Simulation summary

Calculations on Sb in dilute solid solution in Ti5Si (R32) with r²SCAN (remark: it replaces Si; with a chemical potential of -2.14 eV for the replaced atom) yield a heat of solution from its element of -1.71 eV.
With r²SCAN, we obtain for the Cu3SiO4 (112) surface (I-42m) (terminated by half a plane of O, with 3 O beneath) a work function of 5.52 eV.